First-principles data

With r²SCAN+rVV10, we obtain for AuNi2Sn in Fm-3m a volume per atom of 14.3 Å^3/atom.

With PET-OMat-S (machine-learned potential), we obtain for InAlN$_2$ in P3m1, no. 156 (+2% biaxial strain in the (0001) plane) an E$_{strained}$ − E$_{unstrained}$ of 9.711 meV per atom and a mean in-plane stress (negative in compression) of 5.702 GPa.

With r²SCAN+rVV10, we obtain for Ga5AlN6 in P3m1 (remark: doubtful: it includes the strain energy of another functional's geometry) a ΔH$_f$ of -0.90 eV atom⁻¹.

Calculations on rhombohedral perovskite lanthanum aluminum oxide with GGA-PBEsol yield a static relative permittivity of 26.6. When LaAlO3 (R-3c) is measured, the static permittivity is 23 (perovskite, ceramic, at microwave frequency).